formula  space group  system  method  remark  defect–dislocation interaction energy at E_F = E_g/2 above the VBM, attraction counted as positive, charge 0 at the core and +1 in bulk [eV]  segregation energy to the dislocation for charge state +1, sign chosen so that positive means attraction [eV]  segregation energy to the dislocation for charge state 0, sign chosen so that positive means attraction [eV]
SiC  P6_3mc  Nb on Si's site at the C core of the Frank partial of vacancy type, 4H polytype, b = 1/4[0001], ξ along ⟨11-20⟩, faulted (0001) plane, lowest-energy core among those searched, 12.3 Å line length per defect  HSE06 on r2SCAN geometries  the same calculation in r2SCAN missed its lab check in Si  2.09  2.08  2.61